First-principles data

With HISS, we obtain for Se on Si's site in diamond cubic Si in Fd-3m (net spin 1 μB at charge +1 and 0 μB at charge 0) (remark: such values missed their lab check) an emission linewidth at 0 K for electron capture by the +1 charge state of 0.06 eV and a FWHM at 0 K of the luminescence from hole capture by a centre of charge 0 of 0.06 eV.
Calculations on a defect pair of a Si vacancy defect and a F dopant on a C site in 4H-silicon carbide (on the hexagonal site of C and the quasi-cubic site of Si, net spin 0 μB at charge -1 and 1 μB at charge -2, in a metastable form at charge -2) with HSE06 hybrid DFT (remark: such values missed their lab check) yield a FWHM at 0 K of the luminescence from hole capture by a centre of charge -2 of 0.46 eV.